First-principles data

PtPd5Hf2 (Pbam); DFT-r2SCAN; absorption of a small sphere in water (400 to 700 nm): 5.8 μm²/μm³; absorption of a small sphere in water (700 to 1350 nm): 1.2 μm²/μm³
ZnMgY2 (P4/mmm); DFT-r2SCAN; magnetisation: 0.030 T; spin polarisation at Fermi level: 3 %